DFT results

DFT-PBEsol predicts that a Zr_Cr center (12-fold site) in Cr (#223) (site fraction 1/32) has a DOS near EF (about ±0.4 eV) of 0.898 states/eV per atom.
DFT-PBEsol predicts that La3Cu8Zn (#156) has a DOS near EF (about ±0.4 eV) of 0.589 states/eV per atom.
HISS predicts that CaMg2Pt (#62) has a DOS near EF (about ±0.4 eV) of 0.398 states/eV per atom.
hybrid DFT (HSE06) gives a V_Ni (q = 0) center (site 3 of 5) in PtNi5GeSi5 (#6) (supercell of 24 atoms) a DOS near EF (about ±0.4 eV) of 0.221 states/eV per atom.
DFT (r2SCAN) gives Be12Fe (#139) a DOS near EF (about ±0.4 eV) of 0.196 states/eV per atom.
DFT (r2SCAN) predicts that a C_i (q = 0) center in Ni2H (#164) (supercell of 27 atoms) has a DOS near EF (about ±0.4 eV) of 0.991 states/eV per atom, a total spin moment ms of the cell of 0.000 Bohr magnetons and a maximum local spin moment of 0.000 Bohr magnetons.
hybrid DFT (HSE06) gives a Sc_Hf center in HfMoFe4 (#216) (site fraction 1/4) a DOS near EF (about ±0.4 eV) of 0.355 states/eV per atom, a DOS spin polarization near EF of 53.95 % and a maximum local spin moment of 2.956 Bohr magnetons.
HSE06+D3(BJ) gives a F_S center in HfTaSSe3 (#156) (site fraction 1/4) (remark: doubtful: the average over energy may be far from the value at the Fermi level itself, and can even change the other way) a DOS near EF (about ±0.4 eV) of 0.232 states/eV per atom.
vdW-DF3-opt1 predicts that a neutral Co vacancy in Sc2Co2Si (P-1) (30-atom cell) has a DOS near EF (about ±0.4 eV) of 0.850 states/eV per atom.
r2SCAN+D3(BJ) gives Sn substituting for Mg in MgScCu2 (Fm-3m) (1 in 8) a DOS near EF (about ±0.4 eV) of 0.526 states/eV per atom.
MS1 predicts that WMoPt2 (Pm) has a DOS near EF (about ±0.4 eV) of 0.743 states/eV per atom.
optPBE-vdW predicts that a neutral Al vacancy (7-fold site) in SrCu2Al3 (Cmcm) (24-atom cell) has a DOS near EF (about ±0.4 eV) of 0.329 states/eV per atom.